DFT results

| crystal | space group | theory | remark | result | measured |
|---|---|---|---|---|---|
| C₆H₈Cl₈N₄Pt | Pnnm | r2SCAN+rVV10 | - | mean electron effective mass 2.90 electron masses | - |
| Ti3O5F | P-1 | r2SCAN+U shifted to the HSE06 gap | - | refractive index at 589 nm (at 58° from c) 2.28; refractive index at 589 nm (at 33° from c) 2.41; refractive index at 589 nm (at 30° from b) 2.85 | - |
| KMnPO3F3 | P21/c | r2SCAN+U | - | mean Bader charge (K) 0.91 e; mean Bader charge (Mn) 2.01 e; mean Bader charge (P) 3.89 e; mean Bader charge (O) -1.50 e; mean Bader charge (F) -0.77 e | - |
| InTaVO₆ | C2/c | r2SCAN+U | - | effective density of valence states at 300 K 1.2e+21 per cm³; distance to the next valence band of its spin 0.00 eV; distance to the valence top of the other spin 1.31 eV | - |
| Ba₄Mn₃PuO₁₂ | C2/m | r2SCAN+U | - | mean electron effective mass 12.00 electron masses | - |
| Ba2SmBiO6 | R-3 | r2SCAN shifted to the HSE06 gap | 4f levels left out | onset of direct absorption at 1 per μm 4.16 eV; calculated onset above band gap 0.45 eV; onset of direct absorption at 10 per μm 4.42 eV; direct absorption at 589 nm 0.00 per μm; efficiency of an ideal solar cell 0.5 μm thick by direct absorption 0.1 % | - |
| Na₂W₂O₇ | Cmc2₁ | r²SCAN | - | elastic constant (C11) 373 GPa; elastic constant (C12) 42.1 GPa; elastic constant (C13) 71.9 GPa; elastic constant (C22) 109 GPa; elastic constant (C23) 26.9 GPa; elastic constant (C33) 147 GPa | - |
| CeBr₃Cl | C2/m | r2SCAN + SOC | - | valence spin splitting 0.00 meV; valence spin splitting coefficient α 0.00 eV Å; conduction spin splitting 0.00 meV; conduction spin splitting coefficient α 0.00 eV Å | - |
| Y6GaAs2Se3 | C2/m | r²SCAN | - | elastic constant (C46) -9.7 GPa | - |
| ScHfAs₂ | I4₁/amd | r²SCAN | - | shear modulus 71.2 GPa; Young's modulus 176 GPa; Poisson ratio 0.24; density 7.76 g/cm³; hydrostatic bulk modulus 113 GPa; universal anisotropy index 0.87 | - |
| Sc3NiPd | P21/m | r²SCAN | - | wavelength (dip in reflectance) 450 nm; reflectance (dip in reflectance) 39 % | - |
| K₂ScF₅ | C2/m | r²SCAN | - | electron density of states mass 8.6 m_e; effective density of conduction states at 300 K 6.4e+20 per cm³; distance to the next conduction band 0.19 eV; hole mass 31 m_e; hole density of states mass 27 m_e; effective density of valence states at 300 K 3.5e+21 per cm³ | - |
| Ca₃GaAs₃ | P6₃/m | r2SCAN+rVV10 | - | electron mass (in the ab plane) 5.1 m_e; electron mass (along c) 0.92 m_e | - |
| Zn₃Sn | P-1 | r²SCAN | - | mean Bader basin volume (Zn) 16.1 Å³; mean Bader basin volume (Sn) 25.0 Å³ | - |
| MgAuAl₃ | I4mm | r²SCAN | metallic, and in good metals electrons carry most of the heat | bulk over shear modulus 2.18; longitudinal sound speed 4.91 km/s; transverse sound speed 2.62 km/s; mean sound speed 2.93 km/s; Debye temperature 328 K; minimum lattice thermal conductivity 0.80 W/(m K) | - |
| Mn2Pt9Cu | P4/mmm | r²SCAN | - | shear modulus 85.0 GPa; Young's modulus 227 GPa; Poisson ratio 0.34; density 18.1 g/cm³; hydrostatic bulk modulus 232 GPa; universal anisotropy index 0.46 | - |
| MnSbTe | P2₁/c | r2SCAN+rVV10 | - | net magnetic moment 1.3 μB per atom | - |
| Pt₇InAs₂ | I4/mmm | r²SCAN | - | electrons per atom (filled shells, Pt 5d) 9.0; band centre from the Fermi level (filled shells, Pt 5d) -3.47 eV; electrons per atom (filled shells, In 5s) 1.1; band centre from the Fermi level (filled shells, In 5s) -7.02 eV; electrons per atom (filled shells, In 5p) 2.1; band centre from the Fermi level (filled shells, In 5p) -4.81 eV | - |
| Sr₂PdPt₃ | R-3m | r²SCAN | - | elastic constant (C11) 201 GPa; elastic constant (C12) 91.3 GPa; elastic constant (C13) 80.1 GPa; elastic constant (C33) 181 GPa; elastic constant (C44) 42.4 GPa; elastic constant (C14) 6.8 GPa | - |
| CsTmSiS4 | P212121 | r2SCAN+rVV10 | - | field gradient Vzz (Cs) 7.13 ×10²¹ V/m²; field gradient's asymmetry (Cs) 0.30; quadrupole coupling size (Cs) 0.591 MHz; highest NQR line (Cs) 0.125 MHz; field gradient Vzz (Si) -1.10 ×10²¹ V/m²; field gradient's asymmetry (Si) 0.70 | - |
| LiPuO₂(AsO₄) | P-1 | r²SCAN | - | sizes of spin moments (with spin-orbit coupling, Pu) 1.51 μB; net spin moment (with spin-orbit coupling) 1.86 μB per formula unit | - |
| T2-V₅SiB₂ | - | r²SCAN | - | mean interband ε2 from 800 to 2500 nm 42 | - |
| Y5Ga2B8 | P4/mbm | r²SCAN | - | calculated band gap 0.0 eV | - |
| ScNiB₄ | I4/mmm | r²SCAN | - | states at the Fermi level 0.27 per eV per atom | - |
| NaI·2H₂O | P-1 | r2SCAN+rVV10 | - | shear modulus 6.0 GPa; Young's modulus 16.2 GPa; Poisson ratio 0.34; density 2.61 g/cm³; hydrostatic bulk modulus 17.1 GPa; universal anisotropy index 0.69 | density 2.448 g/cm³ (293.95 K) |
| CsCuZn₂Cl₆ | C2/c | r2SCAN+rVV10 | - | electrons per atom (filled shells, Cs 5p) 6.0; band centre from the valence band top (filled shells, Cs 5p) -7.72 eV; electrons per atom (filled shells, Cu 3d) 9.8; band centre from the valence band top (filled shells, Cu 3d) -0.55 eV; electrons per atom (filled shells, Zn 3d) 10; band centre from the valence band top (filled shells, Zn 3d) -6.96 eV | - |
| Ba(O2)5 | P4/mmm | r2SCAN+rVV10 | - | field gradient Vzz (Ba) 21.8 ×10²¹ V/m²; field gradient's asymmetry (Ba) 0.00; quadrupole coupling size (Ba) 124 MHz; highest NQR line (Ba) 62.1 MHz | - |
| FeAl₆ | Cmcm | r²SCAN | - | plasma frequency 3.22 eV; rms Fermi velocity 4.16 ×10⁵ m/s; resistivity times mean free path 22.8 ×10⁻¹⁶ Ω m²; lowest plasma frequency 1.81 eV; highest plasma frequency 4.01 eV; resistivity times mean free path along best axis 16.4 ×10⁻¹⁶ Ω m² | - |
| Dy₂Y₂BICl₄ | C2/m | r2SCAN+rVV10 | - | states at Fermi level with spin-orbit coupling 0.37 per eV per atom | - |
| CoRh₂Al₃ | P4/mmm | r²SCAN | - | elastic constant (C11) 342 GPa; elastic constant (C12) 138 GPa; elastic constant (C13) 131 GPa; elastic constant (C33) 355 GPa; elastic constant (C44) 133 GPa; elastic constant (C66) 133 GPa | - |
| Ta₅Rh₄Ir | P4/mmm | r²SCAN | - | shear modulus 93.2 GPa; Young's modulus 250 GPa; Poisson ratio 0.34; density 16 g/cm³; hydrostatic bulk modulus 264 GPa; universal anisotropy index 1.2 | - |
| Eu₂Sc₂Ge₂O | I4/mmm | r²SCAN | - | mean Bader charge (Eu) 1.27 e; mean Bader charge (Sc) 1.58 e; mean Bader charge (Ge) -2.11 e; mean Bader charge (O) -1.49 e | - |